Formula & Space group & System & Theory & Remark & Result \\
\hline
tr3-CaSi$_2$ & - & (0001) slab, Ca-terminated, with Si beneath and, on the other side, Si-terminated, with Si beneath & r2SCAN & - & surface energy averaged over both terminations 1.47 J m-2; average isotropic surface stress (positive = tensile) 0.0 N/m \\
orthorhombic Ba$_2$Si & No. 62 & (001) slab, Ba-terminated, with Si beneath & r2SCAN & - & outward displacement of the outermost Ba atoms relative to the slab centre -0.03 Å \\
monoclinic BaMoO$_3$(SeO$_3$) & No. 14 & O-site N, 4e (0.06, 0.02, 0.23) & r2SCAN with HSE06 band edges & further charges may be stable & E$_{ZPL}$ (electron capture, initial charge 0) 2.45 eV; structural relaxation energy after a defect of charge 0 captures an electron 1.08 eV; mean phonon energy E$_{ph}$ for capture of an electron by the 0 charge state 57 meV; lower bound on the Huang–Rhys factor S for electron capture in charge state 0 19.0; classical activation energy for non-radiative electron capture by a centre of charge 0 0.43 eV; vertical emission energy for radiative electron capture by the 0 state 1.37 eV \\
CdGeN2 & I-42d & interstitial H, in the growth that favours it most & r2SCAN with HSE06 band edges & - & formation energy with the Fermi level at midgap 0.38 eV \\
Zn2BeO3 & Imm2 & F on O's site, site 2b at 0 0.5 0.3, in the growth that favours it most & r2SCAN with HSE06 band edges & - & formation energy with the Fermi level at midgap -0.56 eV \\
4H-SiC & - & F diffusing interstitially, charge state +1 & HSE06 & this method missed its lab check & E$_{mig}$ (within the (0 0 1) plane) 2.15 eV \\
rhombohedral GaCr(BO$_3$)$_2$ & No. 148 & (01$\bar{1}$2) slab, terminated by half a layer of B$_2$O$_2$, with 2 O beneath, from the bulk band edges & HSE06 & - & EA 4.11 eV \\
tetragonal La$_{10}$Se$_{19}$ & No. 86 & Se-site Cl, Wyckoff position 2a (0.25, 0.25, 0.25) & r2SCAN+rVV10 with HSE06 band edges & - & (+1/0) thermodynamic transition level above the valence band edge 1.04 eV; (+1/0) thermodynamic transition level below the conduction band edge 0.01 eV \\
triclinic NH$_4$Zn$_4$(NH$_3$)(PO$_4$)$_3$ & No. 2 & (01$\bar{1}$) slab, terminated by H (out of H$_2$O), with O, HO (out of H$_2$O) and N beneath & r2SCAN & - & surface energy γ 0.56 J m-2 \\
tetragonal Ru$_4$Al$_3$B$_2$ & No. 123 & migration of the B vacancy, path: the easiest & r2SCAN on a learned potential's paths & - & diffusion barrier 2.26 eV \\
monoclinic Sn$_2$P$_2$Se$_6$ & No. 14 & Se-site O, Wyckoff 4e, fractional coordinates (0.1, 0.19, 0.94), defect formation energy minimized over allowed chemical potentials & r2SCAN+rVV10 with HSE06 band edges & - & formation energy with the Fermi level at midgap 0.53 eV \\
trigonal ordered CuGa$_{0.5}$Al$_{0.5}$O$_2$ & No. 164 & (11$\bar{2}$0) slab, Cu$_2$GaAlO$_4$-terminated, with Cu$_2$GaAlO$_4$ beneath & r2SCAN & - & surface energy γ 1.30 J m-2 \\
monoclinic ZrO$_2$ & - & Y–F defect pair ($\mathrm{Y_{Zr}}$–$\mathrm{F_{i}}$) & HSE06 & Y_Zr–F_i(0) can rearrange into a lower defect; the host may rearrange around Y_Zr–F_i(0); Y_Zr–F_i can rearrange into a lower defect; the host may rearrange around F_i(0); F_i can rearrange into a lower defect & pair binding energy (energy cost of separating the pair) for neutral defects 2.11 eV \\
tetragonal BaFeNiAs$_2$ & No. 119 & (001) slab, terminated by half a layer of Ba, with As beneath & r2SCAN & - & surface energy γ 0.68 J m-2 \\
monoclinic As$_2$SeS$_2$ & No. 14 & As-site Ge, 4e (0.29, 0.67, 0.98) & r2SCAN+rVV10 with HSE06 band edges & - & PL FWHM (300 K, electron capture, initial charge 0) 0.33 eV \\
cubic Ca$_6$HfO$_8$ & No. 225 & (100) slab, Ca$_2$HfO$_4$-terminated, with O beneath, from the bulk band edges & HSE06 & - & VBM depth below vacuum 5.76 eV \\
tetragonal CuAlSnSe$_4$ & No. 82 & Sn-site Ga & HSE06 & - & (0/-1) thermodynamic transition level above the valence band edge 0.07 eV; (0/-1) thermodynamic transition level below the conduction band edge 1.52 eV \\
Ti$_{1.5}$Al$_{0.5}$O$_3$ & No. 2 & randomly substituted solid solution & r2SCAN+U & - & formation energy from the elements -3.17 eV atom⁻¹ \\
monoclinic SrSi$_7$N$_{10}$ & No. 7 & (010) slab, N-terminated, with Sr, 2 Si and 2 N beneath & r2SCAN & - & calculated band gap energy at the crystal face 2.54 eV \\
β-Ga$_2$O$_3$ & - & As diffusing interstitially, charge state +3 & HSE06 & - & barrier to migration in the [0 1 0] direction 0.83 eV \\
β-Si$_3$N$_4$ & - & Li diffusing interstitially, charge state +1 & RPA+ on HSE06's orbitals & this method missed its lab check & ΔE$_m$ ([0 0 1] direction) 0.03 eV \\
Fe$_4$NdSb$_{12}$ & Im$\bar{3}$ & (110) face, 2 Sb termination above Fe$_2$Sb$_2$ and, on the other side, Sb termination above 2 Sb & r2SCAN & - & surface energy averaged over both terminations 0.80 J m-2; average isotropic surface stress (positive = tensile) 0.1 N/m \\
rock-salt MnO & Fm-3m & - & r2SCAN+U & - & total magnetic moment per atom 0.00 Bohr magnetons per atom \\
cubic Y$_2$O$_3$ & No. 206 & Si–Si defect pair ($\mathrm{Si_{Y}}$–$\mathrm{Si_{Y}}$) & PBE0 & the host may rearrange around Si_Y–Si_Y(0) & (+2/0) thermodynamic transition level above the valence band edge 4.85 eV \\